tetragonal potassium aluminium tetrafluoride in P4/mmm, no. 123; DFT-r2SCAN; electron band mass 0.56 m_e
trigonal Br1 Cl2 Cs3 in P-3m1, no. 164; r2SCAN+rVV10; average Bader volume of Cs 40.3 Å³; average Bader volume of Br 47.9 Å³; average Bader volume of Cl 39.9 Å³
LiY2AgSe4 in P2/m; DFT-r2SCAN; hole effective mass at 17° from the a axis 0.31 m_e; m_h* along b 1.0 m_e; effective mass of holes at 17° to the ab-plane normal 1.6 m_e
Ni5Ir3 in Cmmm; DFT-r2SCAN; nearest-neighbour Ni–Ir distance 2.52 Å; shortest Ni–Ni distance 2.54 Å
CuCr2O5 in C2/c; r2SCAN+U; magnetization M 0.38 μB/atom
rhombohedral Eu6 Nb1 O12 in R-3, no. 148; DFT-HSE06; theoretical energy band gap 0.00 eV
orthorhombic C4 Cu1 Ti6 in Cmcm, no. 63; DFT-r2SCAN; Ti 3d orbital occupancy per atom 2.8; centroid of the occupied Ti 3d PDOS (E_F = 0) -2.43 eV; Cu 3d orbital occupancy per atom 9.6; centroid of the occupied Cu 3d PDOS (E_F = 0) -3.68 eV; C 2p orbital occupancy per atom 3.4; centroid of the occupied C 2p PDOS (E_F = 0) -3.14 eV
tetragonal Cl1 Li2 Rb1 Se1 in I4mm, no. 107; r2SCAN+rVV10; ab-plane effective electron mass 0.42 m_e; electron effective mass along c 0.43 m_e
tetragonal B4 Ba1 Fe4 in P4_2/n, no. 86; DFT-r2SCAN; Ba 5p orbital occupancy per atom 5.9; centroid of the occupied Ba 5p PDOS (E_F = 0) -12.52 eV; Fe 3d orbital occupancy per atom 6.7; centroid of the occupied Fe 3d PDOS (E_F = 0) -2.60 eV; B 2p orbital occupancy per atom 2.8; centroid of the occupied B 2p PDOS (E_F = 0) -3.60 eV
orthorhombic Cs2 Ga1 Sc1 Se4 in Fddd, no. 70; r2SCAN+rVV10; average Bader volume of Cs 41.0 Å³; average Bader volume of Sc 11.9 Å³; average Bader volume of Ga 14.5 Å³; average Bader volume of Se 42.8 Å³
cubic ordered Cd0.125Zn0.875Se in F-43m, no. 216; DFT-r2SCAN; ∂E_g/∂p 60.4 meV/GPa; theoretical V(dE_g/dV) -3.80 eV; inverse volume compressibility 62.9 GPa
triclinic Ca1 Cl8 Co2 Tl1 in P-1, no. 2; DFT-HSE06; theoretical energy band gap 0.31 eV
tetragonal P1 Si2 Sr5 in I4/mcm, no. 140; DFT-r2SCAN (remark: metallic, and in good metals electrons carry most of the heat); K/μ 1.44; v_l 4.49 km/s; transverse elastic wave velocity v_t 2.70 km/s; Debye-averaged speed of sound 2.99 km/s; Debye temp. 283 K; minimum phonon thermal conductivity 0.56 W/m-K
Zn4B2S6O25 in P-3; DFT-r2SCAN; theoretical direct gap E_g^dir 5.62 eV
rhombohedral Ag3 Ir1 Y4 in R-3m, no. 166; DFT-r2SCAN; Fermi-level density of states g(E_F) in the presence of SOC 0.67 per eV per atom
orthorhombic Fr2 I5 V1 in Fmm2, no. 42; r2SCAN+U+rVV10; m_h* along b 0.89 m_e; hole mass parallel to the c-axis 2.4 m_e; m*_h,a 39 m_e
orthorhombic Au2 Ca3 Ge1 in Cmmm, no. 65; DFT-HSE06; theoretical energy band gap 0.00 eV
monoclinic Al1 Pt1 Te4 in C2/m, no. 12; r2SCAN+rVV10; Pt 5d orbital occupancy per atom 8.9; centroid of the occupied Pt 5d PDOS (E_F = 0) -3.99 eV; Al 3p orbital occupancy per atom 2.0; Te 5s orbital occupancy per atom 1.8; centroid of the occupied Te 5s PDOS (E_F = 0) -11.27 eV; Te 5p orbital occupancy per atom 4.2
TeSe2 in P1; r2SCAN+rVV10; electron band mass 0.21 m_e
Sr2CaZn2 in P4/mbm; DFT-r2SCAN; formation enthalpy -0.15 eV per atom
Cs2TlCu2Cl6 in C2/m; r2SCAN+U+rVV10; maximum ρλ over the transport axes 304 ×10⁻¹⁶ Ω m²
tetragonal elemental rubidium in I4_1/amd, no. 141; DFT-r2SCAN; mean Bader effective charge Q_B of Rb 0.00 e
orthorhombic Ga2 Mg1 Sr1 in Pnma, no. 62; DFT-r2SCAN; color coordinate L* 75; CIE 1976 a* coordinate 2; yellowness (b*) -4; C* 4
monoclinic P1 Se4 Sr1 Tl1 in P2_1/m, no. 11; r2SCAN+rVV10; average Bader volume of Tl 30.5 Å³; average Bader volume of Sr 19.6 Å³; average Bader volume of P 14.5 Å³; average Bader volume of Se 33.6 Å³